First-principles data

compound, space group, case, theory, result
(11-20) SrGa2Si2 surface, P-3m1, 8.4 Å thick film, DFT (PBEsol), density of states N(E) averaged over approximately EF ± 0.2 eV 0.171 states/eV per atom
CaNi4Ga6, P-6m2, -, DFT (r2SCAN), formation energy from the elements -0.40 eV/atom